First-principles data

compound  case  theory  remark  ground-state O partial charge from intrinsic atomic orbitals [e]
a-La2O3/a-HfO2 stack  O atom (bonded to 3 La at 2.25 to 2.35 Å; 3.8 Å from the defect's centre; 6.1 Å into the amorphous La2O3 from the interface) at an O vacancy (charge 0; 3.5 Å into the amorphous La2O3 from the interface) in a stack  HSE06  one small model of the interface; includes a wider rearrangement of the stack; atoms move off their sites; the atoms were relaxed in a higher electronic state  -0.67
HfO2/SiO2 gate stack on Si(110)  O atom (bonded to 3 Hf at 2.01 to 2.21 Å; 2.9 Å from the defect's centre; 2.9 Å into the amorphous HfO2 from the SiO2/HfO2 interface nearest the channel's upper face) at an O vacancy (charge 0; 3.5 Å into the amorphous HfO2 from the SiO2/HfO2 interface nearest the channel's upper face) in a stack  HSE06  one small model of the interface  -0.78
a-ZrO2/a-Al2O3 stack  O atom (bonded to 1 Al at 1.75 Å and 1 Zr at 1.94 Å with an angle of 177°; 1.5 Å from the defect's centre; 0.4 Å into the amorphous Al2O3 from the interface) at an O vacancy (charge +2; 0.5 Å into the amorphous Al2O3 from the interface) in a stack  HSE06  one small model of the interface; includes a wider rearrangement of the stack  -0.79
SiO2 on Si0.5Ge0.5(001) strained to Si  O atom (bonded to 2 Si at 1.62 to 1.64 Å with an angle of 138°; 2.5 Å from the defect's centre; 0.8 Å into the Si0.5Ge0.5 from the interface) at interstitial H (charge -1; 1.0 Å into the amorphous SiO2 from the interface) in a stack  HSE06  one small model of the interface; the alloy is an ordered stand-in; includes a wider rearrangement of the stack; atoms move off their sites  -0.89